First-principles data

## Si dangling bond (backed by two Si and one Ge) with added H near the interface of nitrided SiO2 on Si0.75Ge0.25(110) strained to Si, 0.7 Å into the Si0.75Ge0.25 from interface 1
DFT (r2SCAN) results
remark: one site in one model; this method missed its lab check
Si-H bond length, charge state 0: 1.490 Å
harmonic Si-H stretch wavenumber, charge state 0: 2181 cm-1
anharmonic ν(Si-H), q = 0: 2114 cm-1
harmonic ν̃(Si–D) for defect charge 0: 1569 cm-1
anharmonic stretch wavenumber of the Si-D bond, charge 0: 1534 cm-1